{"formula": "4H-SiC", "case": "Hf substitutional on C, 4H polytype, hexagonal (h) C site, charge +2, Hf relaxed off the site, like an interstitial beside a vacancy, no free-carrier scattering, 1e20 defects/cm³, averaged over directions", "xc": "HSE06 (partly with r²SCAN force constants) + T-matrix and Boltzmann transport", "remark": "the same calculation in r2SCAN missed its lab check on dopants that give free carriers; the defect's scattering is probably a little low; from a small supercell, whose images affect the defect strongly", "phonon thermal conductivity kph at 300 K for a Casimir length of 20 nm [W/(m K)]": 19.4, "phonon thermal conductivity kph at 300 K for a Casimir length of 100 nm [W/(m K)]": 32.4, "phonon thermal conductivity kph at 300 K for a Casimir length of 1000 nm [W/(m K)]": 45.3}
{"formula": "AlN", "case": "interstitial P atom, charge -1, no free-carrier scattering, 1e20 defects/cm³", "xc": "r²SCAN + T-matrix and Boltzmann transport", "remark": "this method missed its lab check on dopants that give free carriers; the defect's scattering is probably a little low", "phonon thermal conductivity normal to the c-axis at 300 K [W/(m K)]": 84.8, "c-axis lattice thermal conductivity κL at 300 K [W/(m K)]": 93.5}